Computed values

When LiScNiSi [F-43m, cubic] is calculated with MACE-MPA-0 (machine-learned potential), the lowest zone-center optical phonon frequency (negative if imaginary) is 192.6 cm-1.